Task: estimate the r2SCAN+rVV10 result for the reaction GeH3* → GeH2* + H* (decomposition of an adsorbed fragment; the group's H moves to a surface Ge atom that is two bonds from its site, and its Ge atom bonds to a surface Ge atom that is two bonds from its site) at the two atoms of one dimer (Ge-GeH3 and Ge-H) on otherwise clean Ge(001) surface in its 2×1 reconstruction under −3.0% in-plane strain (periodic surface cell, 2.41 nm²) (remark: a state with two lone dangling bonds may have a lower, spin-polarized form).
Answer: H-Ge bond length of the newly formed bond in the product 1.54 Å and formed Ge-Ge bond length in the final state (FS) 2.50 Å